SnGe3 in R3m, -2% uniaxial strain along [0001]; PBEsol; density of states within about 0.2 eV of the Fermi level: 0.067 states/eV per atom; energy relative to the unstrained cell: 3.693 meV/atom; uniaxial stress, positive in tension: -2.226 GPa